compound; case; method; remark; result
HF2⁻ attack on cluster-modeled low-k organosilicate (Si(OH)3-CH3) in water with Si-C bond rupture; 3 additional explicit H₂O, etchant at 1 mol L⁻¹, associative reaction path; ωB97M-V/C-PCM//B3LYP-D4; "this method missed its lab check; B3LYP-D4 and ωB97M-V disagree, so the saddle may be misplaced"; "Gibbs energy of activation at 25 °C taken as the largest increase from the reactants or any preceding minimum 158.1 kJ/mol; log10 of the per-bond transition state theory rate in s⁻¹ at 25 °C in 1 M etchant -14.9"
neutral Si–N hydrolysis of Si(OH)3-NH2 (Si3N4 cluster model) in water; +4 explicit H2O, pure H2O, associative; LC-ωPBE-D3(BJ)/SMD//B3LYP-D4; "this method missed its lab check; ωB97M-V's Si-N barriers are far below those from measured etch rates"; "Gibbs energy of activation at 25 °C taken as the largest increase from the reactants or any preceding minimum 54.1 kJ/mol; log10(k_Eyring/s⁻¹) per bond at 25 °C in pure water 3.3"
Si(OH)3-NHSiH3 + H3O⁺ acid hydrolysis reaction in water (Si–N cleavage, silicon nitride cluster model); 3 additional explicit water molecules, 1 M etchant, associative pathway, not the lowest path found; PBE0-D3(BJ)/SMD//B3LYP-D4; "this method missed its lab check; ωB97M-V's Si-N barriers are far below those from measured etch rates"; Gibbs energy of activation at 25 °C taken as the largest increase from the reactants or any preceding minimum 46.4 kJ/mol
the aqueous oxidation of the Si-Si bond of Si(SiH3)(PH2)(OH)-SiH3 (a cluster model of silicon with phosphorus) by HO2⁻; 3 further explicit waters, etchant at 1 mol/L, multistep oxidation; ωB97M-V/SMD//B3LYP-D4; this method missed its lab check; "Gibbs energy of activation at 25 °C taken as the largest increase from the reactants or any preceding minimum 36.4 kJ/mol; log10 of the per-bond transition state theory rate in s⁻¹ at 25 °C in 1 M etchant 6.4; log10 of the dilute-limit bimolecular TST rate constant per bond in M⁻¹ s⁻¹ at 25 °C 9.2"